Calculated properties

YAlO3 (space group Pnma, orthorhombic) by DFT-LDA (remark: doubtful: it includes the strain energy of another functional's geometry) → ΔEf -3.7 eV atom⁻¹; vs measured: formation enthalpy -1813.4 kJ/mol (perovskite, 298 K)
ScAlGe (space group I4/mmm, tetragonal) by r²SCAN → ΔEf -0.6 eV atom⁻¹
LaNi4Ge2 (space group I4/mcm, tetragonal) by r²SCAN → ΔEf -0.5 eV atom⁻¹
Cu2Al5 (space group I4/mmm, tetragonal) by MACE-MPA-0 (machine-learned potential) → ΔEf -0.1 eV atom⁻¹
V2WCr3 (space group Cmmm, orthorhombic) by r²SCAN → ΔEf 0.1 eV atom⁻¹
BSi2P (space group I-42d, tetragonal) by GGA-PBEsol → ΔEf -0.2 eV atom⁻¹
RhCuAg7 (space group Imm2, orthorhombic) by MACE-MPA-0 (machine-learned potential) → ΔEf 0.1 eV atom⁻¹
Ba2MgAsSb (space group Cmc21, orthorhombic) by SG4 (remark: doubtful: it includes the strain energy of another functional's geometry) → ΔEf -0.9 eV atom⁻¹
Cd2BiSbO6 (space group R3) by GGA-PBEsol → ΔEf -1.3 eV atom⁻¹
La2Fe2CoPtB4 (space group C222, orthorhombic) by SevenNet-l3i5 (machine-learned potential) → ΔEf -0.5 eV atom⁻¹
Na2Li2SrP2 (space group R-3m) by r2SCAN+D3(BJ)-ATM → ΔEf -0.8 eV atom⁻¹
Ca2Pb3As3O12Br (space group P63/m, hexagonal) by MACE-MPA-0 (machine-learned potential) → ΔEf -1.9 eV atom⁻¹
Cu2ZnGeTeSe3 (space group P1) by GGA-PBEsol → ΔEf -0.3 eV atom⁻¹
Ti5MoC6 (space group C2/m, monoclinic) by MS-B86bl (remark: doubtful: it includes the strain energy of another functional's geometry) → ΔEf -0.8 eV atom⁻¹
SnGe2SiTe2S6 (space group P1, triclinic) by GGA-PBEsol → ΔEf -0.3 eV atom⁻¹
LaPd2GeSb (space group P4/nmm, tetragonal) by GGA-PBEsol → ΔEf -0.9 eV atom⁻¹